First-principles data

With optB88-vdW, we obtain for Cd1 O6 Si2 Sn1 (space group #15) a mean electron mass of 1.72 m_e. Calculations on O6 Rb1 Sc1 Ti2 (space group #121) (P = 2.5 GPa) with r2SCAN yield a mean electron mass of 1.37 m_e.